Crystal; System; Method; Remark; Thermochemical threshold energy at 0 K [eV]
gas-phase ion-pair formation e⁻ + MoO2(NEt2) → MoO(NEt2)⁺ (rearranged) + O⁻ + e⁻; -; ωB97M-V//ωB97X-D3(BJ); not checked against measurements; 11.66
gas-phase dissociative electron attachment e⁻ + Ga(tBu)3 → Ga(tBu)2⁻ + tBu; -; r2SCAN-D4//ωB97X-D3(BJ); not checked against measurements; 1.11
the gas-phase dissociative ionization e⁻ + InMe2Cl → InMe2 + Cl⁺ + 2 e⁻; -; B2GP-PLYP-D3(BJ)//ωB97X-D3(BJ); not checked against measurements; 17.18
the gas-phase dissociative ionization e⁻ + IF → I⁺ + F + 2 e⁻; -; CCSD(T)//ωB97X-D3(BJ); not checked against measurements; 12.96
OH⁻ formation from gaseous AlCl(OH) by electron-induced ion-pair dissociation, leaving AlCl⁺; -; PBE0-D3(BJ)//ωB97X-D3(BJ); not checked against measurements; 10.95
gas-phase dissociative ionization e⁻ + EtNH2 → CH3CHNH2 + H⁺ + 2 e⁻; parent molecule: ethylamine; ωB97M-V//ωB97X-D3(BJ); -; 17.29
I⁻ production from gas-phase HI by electron attachment with H atom loss; -; PBE0-D3(BJ)//ωB97X-D3(BJ); not checked against measurements; -0.03
the gas-phase dissociative electron attachment e⁻ + SnH2(NH2)2 → SnH(NH2)2⁻ + H; -; r2SCAN-D4//ωB97X-D3(BJ); not checked against measurements; 1.11
dissociative attachment process e + MgHCl → Cl⁻ + MgH in the gas phase; -; CCSD(T)//ωB97X-D3(BJ); not checked against measurements; 1.37
gas-phase ion-pair formation e⁻ + BH(NHMe)2 → BH(NHMe)⁻ + NHMe⁺ (rearranged) + e⁻; -; CCSD(T)//ωB97X-D3(BJ); not checked against measurements; 11.16
gas-phase dissociative electron attachment e⁻ + Si(NH2)(NMe2)3 → Si(NH2)(NMe2)2 + NMe2⁻; -; ωB97M-V//ωB97X-D3(BJ); not checked against measurements; 3.85
the gas-phase dissociative electron attachment e⁻ + FeCpCl(CO) → FeCp(CO)⁻ + Cl; -; PBE0-D3(BJ)//ωB97X-D3(BJ); "not checked against measurements; a ground state's spin is unsure"; 2.69